DFT-LDA predicts that intermetallic HfCu2 [P6/mmm] has a mean atomic volume of 14.0 Å3/atom.
GW (G₀W₀@HSE06) gives Na4BaP2 (sodium barium phosphide) [R-3m] a theoretical energy band gap of 1.71 eV.
r²SCAN predicts that In3BP4 [R3m] (on the lattice of Ga3BP4) has a lowest q = 0 optical phonon frequency ν_opt (minus sign if imaginary) of -43.66 cm⁻¹.
GGA-PBEsol gives Sc2RuPt [P4/mmm] a compression modulus of 159 GPa.
HSE06+D3(BJ) gives Ga4TeSeS2 [R3m] a theoretical energy band gap of 1.18 eV.
HSE gives Cd4HgSe5 (cadmium mercury selenide) [R3m] (pressurized to 4 GPa) a theoretical energy band gap of 1.08 eV.
r2SCAN+D3(BJ) predicts that Tl2Ga2S3Te [P3m1] has a unit cell dimension a of 3.902 Å, a cell length c of 16.29 Å, a volumetric mass density of 5.970 g cm⁻³, a mean distance to the closest neighbouring atom of 2.552 Å, a minimum distance from Ga to its nearest neighbors of 2.432 Å and a first-shell Ga bond distance (max.) of 2.625 Å.
PET-OMat-S (machine-learned potential) predicts that calcium pyrovanadate [P-1] (+3% strain applied along the [010] axis) has a total energy per atom referenced to zero strain of 4.214 meV per atom and a uniaxial stress (tension positive) of 3.225 GPa.
GGA-PBEsol predicts that Si3GeSn2 [P3m1] has a compression modulus of 65 GPa.
HSE predicts that KSbS2 [P-3m1] has a formation energy of -0.65 eV atom⁻¹.
GGA-PBEsol gives TiVGe (titanium vanadium germanide) [Pmm2] a compression modulus of 160 GPa.
r2SCAN+rVV10 gives KAlSe2 [I-42d] a mean atomic volume of 28.0 Å3/atom.
HSE gives intermetallic SrLaPt2Zn2 [P-3m1] a mean atomic volume of 23.5 Å3/atom.
r²SCAN predicts that lithium peroxide [P-6m2] (pressurized to 8 GPa) has a relative change in volume ΔV/V_0 of -7.346 %.
GGA-PBEsol predicts that gadolinium pyrosilicate [C2/m] has a lowest q = 0 optical phonon frequency ν_opt (minus sign if imaginary) of 75.62 cm⁻¹.
TASK predicts that BaCaPt2O6 (barium calcium platinum oxide) [Amm2] has a theoretical minimum vertical band gap of 1.454 eV.